* monoclinic ZrO<sub>2</sub>, N<sub>O</sub>–N<sub>O</sub> center, charge +2, spin 1, on the O site with 3 Zr at a mean 2.09 Å and the O site with 3 Zr at a mean 2.09 Å, about C1 symmetry, nucleus: Zr with 6 O at 2.03 to 2.31 Å and 1 N at 2.35 Å, 3.13 Å from the atom with the most spin: hybrid DFT (HSE06) (remark: the ground state is unsure; the isotropic part is numerically unsure by about 3 MHz; the isotropic part lacks core polarization) principal ⁹¹Zr hyperfine value (smallest in size) -18.3 MHz, principal ⁹¹Zr hyperfine value (middle in size) -18.5 MHz, principal ⁹¹Zr hyperfine value (largest in size) -29.6 MHz
* ZrHfO<sub>4</sub> in Pc, C<sub>O</sub>–Mg<sub>Hf</sub> center, polar orthorhombic phase, Hf and Zr in alternate (001) planes, charge -1, spin 1/2, on the O site with 2 Hf and 1 Zr at a mean 2.11 Å, about C1 symmetry, nucleus: Zr with 6 O at 2.06 to 2.44 Å and 1 C at 2.31 Å, 2.31 Å from the atom with the most spin: hybrid DFT (HSE06) (remark: the isotropic part is numerically unsure by about 3 MHz; the isotropic part lacks core polarization) principal ⁹¹Zr hyperfine value (smallest in size) -40.3 MHz, principal ⁹¹Zr hyperfine value (middle in size) -42.6 MHz, principal ⁹¹Zr hyperfine value (largest in size) -54.4 MHz